| Compound | Symmetry | experiment | Theory | Calculated E<sub>gap</sub> [eV] |
|---|---|---|---|---|
| Li2CdSiS4 | I-4 | Li2CdSiS4 (orthorhombic, Pmn21): band gap = 3.76 eV | DFT (r2SCAN) | 3.74 |
| monoclinic C<sub>15</sub>H<sub>16</sub>BrNO<sub>4</sub> | #4 | - | hybrid DFT (HSE06) | 4.87 |
| Co2GaAl | P4/mmm | - | DFT (r2SCAN) | 0.00 |
| β-NaFeO2-type InLiSe<sub>2</sub> | - | band gap = 2.85 eV | hybrid DFT (HSE06) | 2.66 |